DFT results

- anatase titania in I41/amd, interstitial Mn diffusion, path: the lowest for long-range travel, charge +3: HSE (remark: the supercell may bias an open shell's anisotropy; not checked against measurements) lowest principal value of the saddle's elastic dipole less the ground state's orientation average (positive if it expands the crystal) -6.1 eV, middle principal value of the saddle's elastic dipole less the ground state's orientation average (positive if it expands the crystal) 3.1 eV, highest principal value of the saddle's elastic dipole less the ground state's orientation average (positive if it expands the crystal) 5.9 eV
- NHCHCHN adsorbed on Al/Ni-terminated NiAl(110): RPBE//rev-vdW-DF2 (remark: the same calculation in rev-vdW-DF2 missed its lab check) formation energy (against NH3(g), CH4(g) and H2(g)) 3.93 eV